Simulation summary

Formula, Space group, System, Functional, Remark, Result, experiment
triclinic V4OF11(010) surface, "P1, no. 1", "terminated by 2 F, with V2F2 beneath and, on the other side, terminated by 2 F, with V2OF beneath", r2SCAN+U, -, average surface formation energy 0.91 J m⁻²; offset of occupied surface levels above the VB edge 0.47 eV; mean direction-averaged surface stress (tensile positive) 0.1 N/m, -
Cu2CdSiS4, Pmn21, Cd vacancy, r2SCAN with HSE06 band edges, further charges may be stable, unpaired electron number in the q = -1 state 1; unpaired electron number in the q = -2 state 0.00, -
rhombohedral TiBaO3, -, La atom occupying a Ti lattice site (LaTi), DD-RSH-CAM, further charges may be stable, (0/−) CTL above the VBM 1.32 eV; (0/−) CTL below the CBM 3.91 eV, -
Zn(VxCr1−x)2O4 (x = 0.25), "Fd-3m, no. 227", randomly substituted solid solution, r2SCAN+U, -, alloy formation energy relative to the end members 4.0 meV per atom; mixing enthalpy interaction parameter 0.074 eV per shared site; D_calc 5.31 g/cm3; relative volume deviation from Vegard's law 0.1 %, -
tetragonal Sn2PtRuTa2, "I-42d, no. 122", N atom occupying a Sn lattice site (NSn), r2SCAN with HSE06 band edges, -, unpaired electron number in the q = +1 state 0.00; unpaired electron number in the q = 0 state 1; unpaired electron number in the q = -1 state 0.00; unpaired electron number in the q = -2 state 1; unpaired electron number in the q = -3 state 0.00, -
orthorhombic Cd3SeS2(100) surface, "Fdd2, no. 43", "Cd3SeS2-terminated, with Cd3SeS2 beneath", r2SCAN+rVV10, -, specific surface energy 0.54 J m⁻², -
inverse spinel SnZn2O4, "Imma, no. 74", "vacancy on the O sublattice (VO), site 8h at 0 0.02 0.23", r2SCAN with HSE06 band edges, further charges may be stable, "PL FWHM (300 K, hole capture, initial charge +1) 0.58 eV", -
double perovskite MoZnBa2O6(100) surface, -, "ZnMoO4-terminated, with O beneath, from the bulk band edges", r²SCAN, -, VBM depth below vacuum 7.01 eV, -
orthorhombic V2CaO5, "Pmmn, no. 59", -, r2SCAN+U, -, mean atomic volume 12.5 Å^3/atom, -
tetragonal Sn2Ni4Ca, "I4/mcm, no. 140", isolated V solute atom, r²SCAN, it replaces Sn, solution enthalpy at the solid solubility limit 1.00 eV; solute-induced volume change -7.6 Å³ per solute atom, -
Ir0.5Rh0.5Ge, Pnma, random alloy, r²SCAN, -, mean atomic volume 15.4 Å^3/atom, -
AlxZr1−xB2 (x = 0.75), "P6/mmm, no. 191", randomly substituted solid solution, r²SCAN, -, mean separation between nearest-neighbor aluminum and boron atoms 2.43 Å; mean separation between nearest-neighbor zirconium and boron atoms 2.49 Å, -
bixbyite Y2O3, -, Hf-Si pair (HfY–SiY), HSE, -, "pair binding energy (Hf_Y• + Si_Y•• → (Hf_Y–Si_Y)•••, positive means attraction) -0.26 eV; pair binding energy (Hf_Y• + Si_Y• → (Hf_Y–Si_Y)••, positive means attraction) -0.09 eV; pair binding energy (Hf_Y• + Si_Y′ → (Hf_Y–Si_Y)×, positive means attraction) 0.56 eV; pair binding energy (Hf_Y× + Si_Y′ → (Hf_Y–Si_Y)′, positive means attraction) 0.69 eV; pair binding energy (Hf_Y′ + Si_Y′ → (Hf_Y–Si_Y)′′, positive means attraction) 0.66 eV", -
wurtzite MgTe, "P6_3mc, no. 186", Ni atom occupying a Mg lattice site (NiMg), HSE, -, (0/−) CTL above the VBM 1.85 eV; (0/−) CTL below the CBM 1.52 eV, -
In0.25Gd1.75O3, Ia-3, random alloy, HSE, -, calculated bandgap 4.65 eV, -
tetragonal Rh2ScSi2(103) surface, "I4/mmm, no. 139", "Rh-terminated, with Si beneath", r²SCAN, -, out-of-plane displacement of outer rhodium atoms (positive away from the slab centre) -0.17 Å, -
monoclinic ThI3Cl, "C2/m, no. 12", -, r2SCAN+rVV10, -, E_vac − E_CBM (monolayer) 3.87 eV; layer thickness z_max − z_min from atomic coordinates 5.75 Å; d_interlayer (bulk) 7.59 Å; closest interlayer contact distance 3.91 Å, -
γ-Ca2SiO4, -, Al atom occupying a Si lattice site (AlSi), r2SCAN with HSE06 band edges, further charges may be stable, (0/−) CTL above the VBM 1.87 eV; (0/−) CTL below the CBM 4.06 eV, -
cubic InY3O(110) surface, "Pm-3m, no. 221", "terminated by half a layer of Y, with YInO beneath", r²SCAN, -, specific surface energy 1.19 J m⁻², -
orthorhombic HfO2, "Pca2_1, no. 29", Sr-Zr pair (SrHf–ZrHf), PBE0, -, (0/2−) CTL above the VBM 1.58 eV, -
CdSbP, C2, "Ge on P's site, in the growth that favours it most", r2SCAN+rVV10 with HSE06 band edges, -, formation energy (E_F = E_g/2) 0.73 eV, -
β-Ga2O3, C2/m, N on O's site next to interstitial Li, HSE, -, "pair binding energy (Fermi level at the host's own trapped hole's level, positive means attraction) -2.63 eV; pair binding energy (E_F at midgap, positive means attraction) 0.18 eV; pair binding energy (E_F at the CBM, positive means attraction) 0.56 eV; pair binding energy (neutral defects, positive means attraction) 2.27 eV", -
α-cristobalite SiO2(001) surface, "P4_12_12, no. 92", "O-terminated, with Si beneath, from the bulk band edges", r²SCAN, -, VBM depth below vacuum 10.19 eV, SiO2 (amorphous): ionisation energy 9.4 eV
rhombohedral PdFeNi2O6, "R3, no. 146", -, r²SCAN, -, site-projected magnetic moment of Fe -3.31 μB; site-projected magnetic moment of Pd 0.05 μB, -
orthorhombic Zn4LaCa2Si4, "Immm, no. 71", "neutral vacancy on the La sublattice (VLa), La-rich", r²SCAN, -, formation energy E_f 3.96 eV, -
SnGeS3, P21/c, "S on Sn's site, in the growth that favours it most", r2SCAN+rVV10 with HSE06 band edges, further charges may be stable, formation energy (E_F = E_g/2) 1.99 eV, -
Sr3ScP3, P21/c, interstitial Sr, HSE, further charges may be stable, (2+/+) CTL above the VBM 1.82 eV; (2+/+) CTL below the CBM 0.53 eV, -
CaY2O4, Cmcm, "O vacancy, site 4c at 0 0.47 0.25, in the growth that favours it most", r2SCAN with HSE06 band edges, further charges may be stable, energy of formation for net charge +2 with the electron chemical potential at the VBM -6.60 eV; energy of formation for net charge +1 with the electron chemical potential at the VBM -3.59 eV; energy of formation for net charge 0 with the electron chemical potential at the VBM 0.82 eV, -
(GdxLa1−x)2Sn2O7 (x = 0.625), "Fd-3m, no. 227", randomly substituted solid solution, HSE, -, calculated bandgap 4.47 eV, -
monoclinic MnTl2I2Br2, "C2/m, no. 12", -, r2SCAN+U+rVV10, -, energy of exfoliation 19.6 meV Å⁻²; exfoliation energy 96 meV per atom; ionisation energy of the monolayer 5.69 eV, -
rhombohedral Sc8CN3(01-15) surface, "R-3m, no. 166", "terminated by 2 Sc, with CN beneath", r²SCAN, -, work function Φ 3.28 eV, -
argutite (GeO2), -, "S atom occupying an O lattice site (SO), in the growth that favours it most", r2SCAN with HSE06 band edges, -, formation energy (E_F = E_g/2) 3.87 eV, -